crystal, case, method, remark, result
an extra Rh atom in amorphous CaMgSi2O6, Fermi level at mid-gap, DD-PBE0 on r²SCAN geometries, not checked against measurements; a learned potential made the glass, minimum-energy charge state q 2 e
SrTiO3 glass, "reaction Ti-O + HF → Ti-F + H-O of one molecule with one Ti-O bond, at one 1.8 Å bond picked for a low transition state, with the attacked Ti bonded to 5 O, and the leaving O to 1 Ti and 3 Sr at angles of 100°, 100° and 106° to the bond", PBE0-D3(BJ) on r²SCAN+rVV10 geometries, a learned potential made the glass, calculated Γ-point band gap of the cell before the molecule is introduced 5.65 eV
bare InAs(110), "reaction MeOH → OMe* + H* (dissociative adsorption), 1.57 nm² cell", transition-state theory on RPBE//r²SCAN+rVV10, r2SCAN+rVV10 missed its lab check on barriers, "log10 of the gas-surface reaction rate in s⁻¹ per free site at a reactant gas pressure of 1 Torr and 100 °C -12.0; log10 of the gas-surface reaction rate in s⁻¹ per free site at a reactant gas pressure of 1 Torr and 200 °C -9.1; log10 of the gas-surface reaction rate in s⁻¹ per free site at a reactant gas pressure of 1 Torr and 300 °C -7.1; log10 of the gas-surface reaction rate in s⁻¹ per free site at a reactant gas pressure of 1 Torr and 400 °C -5.7; log10 k (s⁻¹) for barrier crossing from the adsorbed state, 100 °C -4.7; log10 k (s⁻¹) for barrier crossing from the adsorbed state, 200 °C -1.1"
a-InGaZnO (In:Ga:Zn = 2:1:3), "O atom (neighbours Ga at 1.83 Å (which has 4 O), Zn at 1.91 Å (4 O), In at 2.08 Å (5 O)), defect-free, quenched sample 3, 1 eV broadening, energy scale calibrated to ZnO's measured peak", r²SCAN with half a core hole, such values missed their lab check; a learned potential made the glass, "O K-edge absorption onset at a cross section of 0.25 Mb 531.96 eV; center of mass of the O K-edge XAS spectrum between 528 and 548 eV 538.85 eV; X-ray absorption peak energy Ep (O K edge, 1st of 4 peaks) 535.4 eV; O K-edge absorption peak energy (2nd of 4 peaks) 538.4 eV; position of the 3rd of 4 oxygen K-edge X-ray absorption peaks 542.2 eV; location of the 4th of 4 maxima in the O K-edge absorption cross-section 544.2 eV"
a-InGaZnO (In:Ga:Zn = 1:3:6), "Ga atom (with a share of the trapped electrons; neighbours O at 1.85, 1.86 and 1.93 Å; nearest metal Ga at 2.37 Å; 2.02 Å from the defect) at an O vacancy (charge 0; the missing O was bonded to 2 Ga and 1 Zn; nearest metals Ga at 1.0 Å, Ga at 2.0 Å, Zn at 2.4 Å, Zn at 3.1 Å and Zn at 3.6 Å)", HSE06 on r²SCAN geometries, such values missed their lab check; a learned potential made the glass, ⁷¹Ga C_Q -22.5 MHz; quadrupolar asymmetry 0.85
pair of neutral La and Pb atoms in vacuum, "lowest electronic state found, the interaction energy over the bare nuclei's repulsion", scalar-relativistic r²SCAN, "not checked against measurements; r2SCAN's free La atom has a configuration that isn't the lowest in CCSD(T); lacks spin-orbit coupling, which matters here", Coulomb screening factor for atoms 2 Å apart 0.000208; Coulomb screening factor for atoms 2.2 Å apart 6.02e-05; Coulomb screening factor for atoms 2.4 Å apart -2.33e-05; Coulomb screening factor for atoms 2.6 Å apart -6.34e-05
O-site vacancy in 2:1 In:Al amorphous oxide (cation atomic ratio), "mean over 3 sites with 2 In + 1 Al around the O site, Fermi level at the conduction band minimum, against ½O2", HSE06, a learned potential made the glass; not checked against measurements, E_f (q = +2) 3.05 eV
amorphous InGaZnO4 generated with a cooling rate of 270 K/ps, "Zn atom (neighbours O at 1.93, 1.96, 2.17 and 2.38 Å; H at 1.66 Å; nearest metal In at 2.65 Å; 1.66 Å from the defect) at an O vacancy with one H 3.0 Å away (charge -1; as H on metal; the missing O was bonded to 1 In, 1 Ga and 1 Zn; the metals nearest to the vacant site are Zn at 1.6 Å, In at 2.0 Å, Ga at 2.5 Å, Zn at 3.1 Å and Zn at 3.5 Å)", HSE06 ΔSCF on r²SCAN geometries, "not checked against measurements; a learned potential made the glass; it may ionize in a larger cell; metals trap two of the electrons, and in HSE06 such forms are almost never as stable as charge +1; includes a lasting rearrangement of the glass; without the cell's charged background, about 0.2 eV higher per unit of positive charge", Zn 2p core-level shift (CLS) from the mean Zn binding energy in the pristine film 0.20 eV